Computed values

Calculations on an O atom (bonded to 1 In, 1 Ga and 1 Zn; 3.18 Å from the defect) at interstitial H (charge -1; as a hydroxyl; nearest metals Ga at 2.3 Å, Ga at 2.3 Å, Ga at 2.7 Å, In at 2.8 Å and In at 2.9 Å) in non-crystalline In–Ga–Zn oxide with [In]:[Ga]:[Zn] = 2:3:1 with HSE06 on r2SCAN geometries (remark: such values missed their lab check; a learned potential made the glass; metals trap two of the electrons, and in HSE06 such forms are almost never as stable as charge +1) yield an oxygen-17 quadrupolar coupling C_Q of 4.91 MHz. Calculations on SiI4 adsorbed on bare monoclinic HfO2(-111) (coverage 0.76 per nm², reacted: split into SiI3 (on Hf and O) and I (on Hf), 1 I-Si bond opened) with RPBE-D3//r2SCAN+rVV10 (remark: not checked against measurements; other products may be lower) yield an E_ads for reactive adsorption from the gas phase (negative if exothermic) of -2.65 eV. Calculations on substitutional tellurium on the carbon site (TeC) in tetraboron carbide [Cm] (Wyckoff 2a site, 6-fold coordinated by B, mean neighbour distance 1.74 Å) with HSE06 hybrid DFT yield a nearest-neighbour Te–B distance, charge state +2 of 1.96 Å, a Te off-site displacement, q = +2 of 0.27 Å, a nearest-neighbour Te–B distance, charge state 0 of 2.00 Å, a Te off-site displacement, q = 0 of 0.37 Å, a nearest-neighbour Te–B distance, charge state -2 of 2.06 Å and a Te off-site displacement, q = -2 of 0.99 Å. Calculations on the aqueous reaction SiF3-N(SiH3)2 + HF2⁻ (Si–N scission, SiN_x cluster model) (cluster-continuum, 1 added explicit waters, etchant at 1 M, addition–elimination via an adduct) with LC-ωPBE-D3(BJ)/SMD//B3LYP-D4 (remark: this method missed its lab check; the change with temperature is unreliable; with so few waters the barrier may be far off; ωB97M-V's Si-N barriers are far below those from measured etch rates) yield a log₁₀(k_TST/s⁻¹) per bond (80 °C, [etchant] = 1 M) of 5.4. With r2SCAN meta-GGA, we obtain for Sb at the Σ11 (332)[1-10] symmetric tilt grain boundary in bcc Mo (substituting for Mo 0.7 Å from the boundary plane, one solute atom per 0.93 nm²) (remark: this method missed its lab check) a segregation energy relative to a substitutional site in bulk Mo (negative = favorable segregation) of -0.54 eV. With harmonic transition-state theory on rev-vdW-DF2, we obtain for the reaction Ti(N(CH3)2)2Cl2* → Ti(CH3NCH2)(N(CH3)2)Cl2* + H* on Si-terminated C54-TiSi2(111) precovered with 7.3 CH3 per nm² (1.36 nm² surface supercell) (remark: this method missed its lab check on clean surfaces' barriers; the surface itself rearranges; the layer rearranges into a lower form than its reference; an adsorbed state may be short-lived; the layer has a lower arrangement that the search missed; counts from the reactant's rearranged layer; may include a further rebuilding of the surface; may be too fast, as any rise to the separated fragments isn't counted) a log10 kf(200 °C) in s⁻¹ of -2.0, a log10 kf(300 °C) in s⁻¹ of 0.5 and a log10 kf(400 °C) in s⁻¹ of 2.3. Calculations on substitutional boron on the phosphorus site (BP) in zinc-blende aluminum monophosphide [F-43m] (1×10^20 uncharged defects per cm³, each with 2 unpaired electrons) with PBEsol (partly with r2SCAN force constants) + T-matrix and Boltzmann transport (remark: the same calculation in r2SCAN missed its lab check; leaves out scattering by the defect's spin or reorientation; rough, as its electronic state depends on the k-points) yield a κph at T = 200 K of 47.9 W m-1 K-1, a κph at T = 400 K of 27.7 W m-1 K-1 and a κph at T = 600 K of 19.9 W m-1 K-1. Calculations on an O atom (bonded to 2 Ga at 1.83 to 1.84 Å) in amorphous Ga-Zn oxide (Ga:Zn = 5:1) (defect-free, quenched sample 3) with r2SCAN with semicore states (remark: such values missed their lab check; a learned potential made the glass) yield an oxygen-17 quadrupolar coupling C_Q of 4.35 MHz. Calculations on CNH(ads) → CN(ads) + H(ads) on HfSi(210) (Si termination, b < c < a setting) with rev-vdW-DF2 yield a transition-state N–H bond length for the bond being broken of 1.36 Å, a modulus of the imaginary harmonic frequency of the transition structure on a rigid slab of 1200 cm⁻¹, a transition-state net Bader charge of the adsorbate of -1.05 e and a ΔE_ZPE‡ for the forward reaction of -0.19 eV. Calculations on gaseous La(NH2)(NEtMe)2 (name: amidobis(ethylmethylamido)lanthanum) with ωB97M-V without VV10//ωB97X-D3(BJ) yield a permanent dipole moment of 0.36 D. Calculations on a hydrogen–oxygen defect pair (H_i–O_i) in zinc-blende SiGe (chemically ordered alloy, total spin moment of 0 μ_B in the +1 charge state and 1 μ_B in the 0 charge state, with the +1 state in a metastable geometry) with HSE06 hybrid DFT (remark: one charge is never the lowest (negative U); such values missed their lab check) yield a PL FWHM (0 K, electron capture, initial charge +1) of 0.08 eV. Calculations on an In atom (bonded to 6 O at 2.09 to 2.54 Å) (the higher in coupling of 2 such) in am-In2O3 (pristine, quenched model 5) with r2SCAN with semicore states (remark: such values missed their lab check, which had only other elements; a learned potential made the glass) yield a ¹¹⁵In quadrupole coupling C_Q (eQV_zz/h) of 306 MHz. Calculations on C on O's site next to Ti on Hf's site in HfZrO4 [Pc] (an ordered alloy, in its lowest form at each charge) with r2SCAN meta-GGA (remark: not checked against measurements) yield a min eig(Pij), elastic dipole tensor, q = +2, EF − E_VBM = 0 (positive for expansion) of -5.0 eV, an elastic dipole P_mid (intermediate eigenvalue, positive for outward expansion of the crystal), charge +2, EF = VBM of 0.7 eV and a maximum eigenvalue of the elastic dipole tensor Pij for q = +2 and EF = E_VBM (positive = expansive) of 5.2 eV. With optB88-vdW//rev-vdW-DF2, we obtain for the reaction Si2H6* → SiH3SiH2* + H* on Rh(211) precovered with 1.7 hfac per nm² (1.78 nm² cell, hfac: hexafluoroacetylacetonate) (remark: the same calculation in rev-vdW-DF2 missed its lab check on clean surfaces' barriers; an adsorbed state may be short-lived; only a state on top of the layer, and a chemisorbed one may have been missed; it may split as it lands; the layer has a lower arrangement that the search missed; the search may have missed a lower arrangement of the layer; the saddle is mainly another motion than the bond's breaking) an activation energy from the adsorbed reactant of 0.21 eV. With r2SCAN meta-GGA, we obtain for cobalt monoaluminide [Pm-3m] (compressive loading in the [110] direction, uniaxial stress state) (remark: run without spin, though a magnetic state lies lower at the highest stress) a (V − V0)/V0 at 0.8% strain in compression of -0.5 %, a (V − V0)/V0 at 2% strain in compression of -1.1 %, a (V − V0)/V0 at 4% strain in compression of -2.0 %, a (V − V0)/V0 at 6% strain in compression of -2.7 %, a (V − V0)/V0 at 8% strain in compression of -3.2 % and a (V − V0)/V0 at 10% strain in compression of -3.5 %. With ωB97M-V//ωB97X-D3(BJ), we obtain for gaseous TiH(iPr)2 (name: hydridodiisopropyltitanium) (remark: not checked against measurements) an AEA (anion rearranges) of 0.63 eV. Calculations on Li-Ga co-doped h-BN-like ZnO (16.7% Li, 16.7% Ga of cation sites), constrained to be planar (fully relaxed, single Zn32Li8Ga8O48 SQS) with DFT-LDA (remark: not checked against measurements) yield an energy difference from the wurtzite phase, E − E_wurtzite of 79.7 meV per formula unit. With r2SCAN with semicore states, we obtain for an In atom (bonded to 6 O at 2.10 to 2.35 Å) in non-crystalline In–Ga–Zn oxide with [In]:[Ga]:[Zn] = 3:1:1 (pristine, quenched model 8) (remark: such values missed their lab check, which had only other elements; a learned potential made the glass) a ¹¹⁵In quadrupole coupling C_Q (eQV_zz/h) of -214 MHz. With r2SCAN+rVV10, we obtain for the ligand transfer F* + HCl → Cl* + HF, which hands Cl to a top Hf atom (originally bonded to 6 F) on amorphous HfOF2 (1.39 nm² cell) (remark: one site of one small amorphous model) a new Cl–Hf bond length in the product of 2.30 Å. With r2SCAN meta-GGA, we obtain for an arsenic–magnesium defect pair (AsSi–MgSi) in 4H-carborundum (4H polytype, charge -1, C1 symmetry, local vibrational mode: the 4th highest of 5, mostly of atoms other than the defect's Mg, in a phonon gap) (remark: the structure may be metastable in r2SCAN) a fractional contribution to the mode kinetic energy from a C neighbour 2.07 Å away from the Mg of the defect of 0.35, a fractional contribution to the mode kinetic energy from a C neighbour 2.09 Å away from the Mg of the defect of 0.18, a fraction of the mode's kinetic energy localized on the defect's Mg atom of 0.07 and a fractional contribution to the mode kinetic energy from a C neighbour 2.06 Å away from the Mg of the defect of 0.05. Calculations on interstitial Mn in alpha-quartz GeO2 [P3121] with HSE06 hybrid DFT (remark: this charge state isn't settled) yield a nearest-neighbour Mn–O distance, charge state +4 of 1.72 Å, a nearest-neighbour Mn–O distance, charge state +3 of 1.95 Å, a nearest-neighbour Mn–O distance, charge state +2 of 2.08 Å and a nearest-neighbour Mn–O distance, charge state 0 of 2.01 Å. With DFT (PBEsol), we obtain for fcc Cu Σ5(310)[001] STGB (Mo on a host site at the boundary) (1 Mo/(0.20 nm² GB), tension ⊥ GB, T = 0 K, fixed lateral cell, 40-site bicrystal, min. width 3.6 Å, GB–GB distance 12 Å, ε vs. clean bicrystal length, tension > 0) a normal stress at 0% elongation of 0.0 GPa, a normal stress at 3% elongation of 5.7 GPa, a normal stress at 6% elongation of 10.5 GPa, a normal stress at 9% elongation of 14.4 GPa, a normal stress at 12% elongation of 17.6 GPa and a normal stress at 15% elongation of 20.0 GPa. Calculations on the reaction SiF3I* → SiF2I* + F* on Ni/Si-terminated NiSi(010) (axes b < a < c) with r2SCAN+rVV10//rev-vdW-DF2 (remark: the same calculation in rev-vdW-DF2 missed its lab check; the path may rise further; only an estimate, as no saddle converged) yield an activation energy from the adsorbed reactant of 0.27 eV and a transition-state level on the energy profile, with the gas-phase reactant as zero of -0.20 eV. With harmonic transition-state theory on rev-vdW-DF2, we obtain for the reaction Ni(iPr-dad)2* → Ni(iPr-dad)* + iPr-dad* on Al-terminated NiAl(100) (iPr-dad: 1,4-diisopropyl-1,4-diazabutadiene) (remark: this method missed its lab check on barriers; the path may rise further; only an estimate, as no saddle converged) a log10 kf(200 °C) in s⁻¹ of 11.7, a log10 kf(300 °C) in s⁻¹ of 11.9, a log10 kf(400 °C) in s⁻¹ of 12.0, a log10 of the reverse reaction rate per site in s⁻¹ at unit coverages and 300 °C of -29.5 and a reactive sticking coefficient at 300 °C (log10) of 0.0. Calculations on the transition state of the gas-phase ligand exchange MoI4 + BCl3 → MoClI3 + BCl2I (triplet path, step 1 of 2) with ωB97X-D3(BJ) yield an imaginary frequency ν‡ (absolute value) of 92 cm⁻¹, a net Hirshfeld charge on the first reactant moiety of 0.07 e and a spin density summed over the first reactant's atoms of 1.95. With HSE06 hybrid DFT, we obtain for interstitial C near the interface of amorphous Al2O3 on amorphous InGaZn4O7 (3.5 Å into the amorphous InGaZn4O7 from interface 2, bonded to 3 O at charge +4, bonded to 1 In + 2 O at charge +2) (remark: one site in one model) a total spin moment in charge state +3 of 1 μ_B, a closest-neighbor bond length of the C atom, to O, charge state +3 of 1.312 Å, an atomic charge of C in the intrinsic atomic orbital basis, charge state +3 of 0.35 e and a maximum Hirshfeld spin moment on a single atom (C), charge state +3 of 0.33 μ_B. With optB88-vdW//rev-vdW-DF2, we obtain for AlCl3* dissociation to AlCl2* + Cl* on AlCl/Ir(111) with 4.8 AlCl species/nm² (1.03 nm² surface supercell) (remark: the same calculation in rev-vdW-DF2 missed its lab check on clean surfaces' barriers) a transition-state energy relative to the separately adsorbed products of 0.21 eV, a transition-state level on the energy profile, with the gas-phase reactant as zero of -1.85 eV and a change in transition-state energy from the clean surface, with both energies relative to the gas of -0.16 eV. With HSE06 hybrid DFT, we obtain for Al_In defect near the interface between amorphous Al2O3 and the amorphous In3GaZn2O8 beneath it (a-Al2O3 side, 0.1 Å from interface 1, site with 5 O nearest neighbors) (remark: one site in one model; a metastable level; the glass itself may hold the carrier; this method missed its lab check) a +1/0 CTL referenced to the VBM of amorphous In3GaZn2O8 of 0.78 eV, a (+1/0) charge transition level below the CBM of amorphous In3GaZn2O8 of 1.48 eV, a +1/0 CTL referenced to the VBM of amorphous Al2O3 of 0.61 eV and a (+1/0) charge transition level below the CBM of amorphous Al2O3 of 4.83 eV. Calculations on the gas-phase oxidative addition Rh(Me-amd)(CO)2 + H2S → RhH(Me-amd)(SH)(CO)2 (Me-amd: N,N'-dimethylacetamidinate) with ωB97X-D3(BJ) (remark: a species has a lower, rearranged form) yield a molar reaction entropy ΔrS at T = 298 K and p = 1 bar of -153.7 J/(mol K) and a ZPE correction to ΔH_rxn of 8.7 kJ mol⁻¹. With r2SCAN meta-GGA, we obtain for Janus monolayer PbSnSe2 of SnS type with Sn–Se in the top sublayer and Pb–Se in the bottom sublayer (PE phase, fixed FE cell) (remark: not checked against measurements) a ΔE vs. the polar structure of 39.90 meV per 4-atom cell. With r2SCAN on HSE06 geometries, we obtain for a germanium–silicon defect pair (GeLa–SiLa) in hexagonal lanthanum sesquioxide (charge +1, spin 1/2, about C1 symmetry, nucleus: Ge with 3 O at 1.80 to 1.87 Å, part of the defect and with the most spin) (remark: this charge is never the stable one; the isotropic part lacks core polarization) an isotropic component of the germanium-73 hyperfine tensor of -599 MHz and an anisotropic ⁷³Ge hyperfine coupling constant b (A∥ = a + 2b) of -18.7 MHz. With r2SCAN meta-GGA, we obtain for substitutional gallium on the nitrogen site (GaN) in Ti2AlN [P63/mmc] a Bader charge on Ga of -1.38 e, a magnetic moment on the Ga atom of 0 μ_B, a relaxation volume of 19.2 Å3 and a d_min(Ga-Ti) of 2.32 Å.